| compound | symmetry | case | functional | formation energy [eV/atom] | experimental value |
|---|---|---|---|---|---|
| hexagonal ReSi4Ta | P6422 | - | r2SCAN | -0.3 | - |
| monoclinic Cs2GeS4Zn | C2 | - | r2SCAN | -1.1 | - |
| tetragonal ordered Ba0.25Ca0.75Te0.5Se0.5 | P4/nmm | - | r2SCAN+rVV10 | -2.1 | - |
| tetragonal OZn | I4/m | - | HSE06 | -1.4 | OZn (hexagonal, P63mc): formation enthalpy = -348 kJ/mol (293 K) |
| tetragonal Al3In3S8Si | P4222 | - | r2SCAN+rVV10 | -0.9 | - |
| trigonal BaO7W2 | P-3 | - | r2SCAN+rVV10 | -2.6 | - |
| rock-salt LaSb | Fm-3m | - | r2SCAN | -1.5 | formation enthalpy = -70.8 kcal/mol, or -1.54 eV/atom (NaCl type) |
| orthorhombic O5SbV | P212121 | - | r2SCAN+U | -1.9 | - |
| In3GaO6 | Pnma | - | r2SCAN | -1.9 | - |
| Ag2MgGeS4 | I-4 | - | r2SCAN | -0.7 | - |
| cubic HfIr2Mn | Fm-3m | - | r2SCAN | -0.8 | - |
| trigonal Ba2C12CsLaPt2Zn2 | P-3m1 | - | r2SCAN | -0.3 | - |
| monoclinic Al2Te5 | C2/m | - | rev-vdW-DF2 | -0.3 | - |
| cubic In2O4Tl | Fd-3m | - | r2SCAN | -1.5 | - |
| trigonal Li2O4SiSr | P3121 | - | r2SCAN | -2.9 | - |
| monoclinic GaPdTe4 | P2/m | - | r2SCAN+rVV10 | -0.3 | - |
| monoclinic OSbTl3 | Cm | - | r2SCAN+rVV10 | -0.4 | - |
| orthorhombic TeTh3 | Pbcm | no spin | r2SCAN | -0.5 | - |
| tetragonal Ga14GeN16Zn | P-42m | - | r2SCANh | -0.6 | - |
| orthorhombic AsCd3PSe2Sn | Pmm2 | - | HSEsol | -0.4 | - |
| monoclinic Li2ZrO3 | C2/c | - | HSE06 | -2.8 | formation enthalpy = -1757.3 kJ/mol, or -3.0355 eV/atom (298 K) |
| orthorhombic AgS3TlU | Cmcm | - | r2SCAN+rVV10 | -1.1 | - |
| orthorhombic InRb3Sb2 | Ibam | - | r2SCAN+rVV10 | -0.6 | - |
| cubic Be7Co4Hf3Si | Fm-3m | - | r2SCAN | -0.4 | - |
| BaSrO2 | P4/mmm | - | HSE06 | -2.6 | - |
| Ba3VSe5 | I4/mcm | - | r2SCAN+D4 | -1.9 | - |
| hexagonal As2CaMo2 | P-6m2 | - | r2SCAN | -0.6 | - |
| orthorhombic CdPSe2SmSr | Pnma | no spin | r2SCAN+rVV10 | -1.6 | - |
| YVO4 | I41/amd | - | r2SCAN | -3.3 | - |
| orthorhombic Bi2CsCuSe4 | Cmc21 | - | r2SCAN+rVV10 | -0.6 | - |
| cubic Cs8I6Pd | Pm-3m | - | r2SCAN+rVV10 | -1.4 | - |
| orthorhombic AlIrSi | Cmce | - | r2SCAN | -0.8 | - |